Simulation summary

Q: What does PBE0-D3(BJ)//ωB97X-D3(BJ) give for the reactant complex of the gas-phase reaction Hf(CH3O)3Cp + Si(OH)(CH3)(OSiH3)2 → Hf(OSi(CH3)(OSiH3)2)(CH3O)2Cp + CH3OH (singlet; second reactant: a molecular model of a silanol beside a methyl; surface modeled: a low-k organosilicate) (remark: not checked against measurements)?
A: The enthalpy at 298 K relative to the separated reactants is -52.2 kJ/mol.

Q: What does r²SCAN ΔSCF on r²SCAN+rVV10 geometries give for an In atom (in C6H15InN; bonded to 2 C and N, and to O of the surface) of reacted (3-dimethylaminopropyl)dimethylindium (split into C6H15InN (on O) and CH3 (on In)) on clean amorphous InGaZnO4 (at a coverage of 0.86/nm²) (remark: its lab check passed, but had no case like this; one small patch, and a learned potential made the glass; other products may be lower)?
A: The core-level In 3d5/2 binding-energy shift (relative to the substrate's own line) is 0.00 eV, the initial-state part of the In 3d5/2 shift (relative to the substrate's own line) is -0.05 eV and the final-state (screening) part of the In 3d5/2 shift (relative to the substrate's own line) is 0.05 eV.

Q: What does r²SCAN+rVV10 give for a stack of MoS2, WS2 and WS2 (bottom to top) in AbA CaC BcB stacking (site order bottom to top, uppercase = anion, coherently strained layers) (remark: not checked against measurements)?
A: The lattice constant is 3.173 Å, the biaxial strain of the MoS2 layer is 0.05 %, the biaxial strain of the WS2 layer is -0.02 %, the interlayer binding energy (per interface) is 21.98 meV/Å², the electrostatic potential step (vacuum above minus below) is 140.3 mV and the out-of-plane 2D polarization (positive upward) is 1.242 pC/m.

Task: estimate the hybrid DFT (HSE06) result for the point defect F_O in monoclinic ZrO2 (net charge 0, electron spin 1/2, host O site with 3 bonds to Zr averaging 2.09 Å, symmetry close to C1).
Answer: net spin on all the F atoms 0.01 electrons, net spin on all the O atoms 0.29 electrons and net spin on all the Zr atoms 0.70 electrons

Task: estimate the DFT (r2SCAN) result for O vacancy with added N near the amorphous HfO2/amorphous InGa3Zn2O8 interface (0.2 Å from interface 1 on the amorphous HfO2 side) (remark: one site in one model; the glass itself may hold the carrier; the passivant doesn't stay bonded at the defect; includes a wider rearrangement of the stack; the same calculation in HSE06 missed its lab check).
Answer: transition level above valence band of amorphous InGa3Zn2O8 (+4/+3) 1.08 eV

Q: What does DD-PBE0 on HSE06 geometries give for F on O's site next to interstitial H in HfZrO4 (Pc) (polar orthorhombic phase, Hf and Zr in alternate (001) planes, charge +1, spin 1/2, on the O site with 1 Hf and 2 Zr at a mean 2.11 Å, about C1 symmetry, nucleus: Hf with 7 O at 2.04 to 2.27 Å, 3.22 Å from the atom with the most spin) (remark: hardly checked against measurements for such a metal; this charge is never the stable one; the isotropic part lacks core polarization)?
A: The isotropic ¹⁷⁷Hf hyperfine coupling a is -7.24 MHz and the axial ¹⁷⁷Hf hyperfine coupling b (A∥ = a + 2b) is 3.37 MHz.

Q: What does PBE0-D3(BJ)//ωB97X-D3(BJ) give for the reaction CFBr3(g) + e⁻ → CFBr2⁻(g) + Br(g) (remark: not checked against measurements)?
A: The thermochemical threshold energy at 0 K is 0.25 eV.

Q: What does hybrid DFT (HSE06) give for the point defect Cu_Hf in monoclinic HfO2 (P2_1/c) (μ_tot(q = 0) = 1 μB, μ_tot(q = -1) = 2 μB, q = 0 in a metastable atomic configuration) (remark: the same atoms are lower as another defect; may be a broken-symmetry spin state; the spin is unsure; such values missed their lab check)?
A: The effective phonon energy (charge 0, along the 0/-1 configuration coordinate) is 27 meV, the relaxation energy (charge -1, from the geometry of charge 0) is 1.17 eV, the Huang Rhys factor (charge -1, from the geometry of charge 0) is 32, the effective phonon energy (charge -1, along the 0/-1 configuration coordinate) is 31 meV and the emission width at 0 K (electron capture at charge 0) is 0.53 eV.

Q: What does HSE06 ΔSCF on r²SCAN geometries give for the S_Si–Sn_Si center in diamond cubic Si (charge 0, atom: Si with 3 Si at 2.33 to 2.34 Å and 1 S at 2.43 Å, 2.4 Å from the defect) (remark: such values missed their lab check; one k-point can split like atoms by about 0.3 eV; the frozen core may make Si's shifts 10 to 20% too large)?
A: The core-level Si 2p binding-energy shift (relative to the perfect crystal) is -0.03 eV.

Task: estimate the r²SCAN+rVV10 result for polar orthorhombic (Pca21) Hf0.5Zr0.5O2 with Be on 3.12% of the cation sites and compensating vacancies on 1.56% of the O sites ((111) thin film under 0% biaxial strain, one quasirandom Zr16Hf15BeO63 supercell).
Answer: mean Born effective charge of Be 1.97 e, mean Born effective charge of Hf 5.22 e, mean Born effective charge of Zr 5.29 e and mean Born effective charge of O -2.62 e

Task: estimate the DFT (PBEsol) result for interstitial C at the Σ9 (221)[1-10] symmetric tilt grain boundary in fluorite CoSi2 (boundary loaded with 0.79 solute atoms per nm²) (remark: not checked against measurements).
Answer: segregation energy from the same sort of site in bulk CoSi2 (negative if bound) (most stable site) -0.82 eV

Q: What does DFT (r2SCAN) give for Gd,Nb-codoped polar orthorhombic HfO2 (Pca2₁) with 12.5% Gd and 12.5% Nb on the cation sites (cell and ions relaxed to zero stress, single Hf24Gd4Nb4O64 SQS cell) (remark: not checked against measurements)?
A: The mean optical permittivity is 4.88.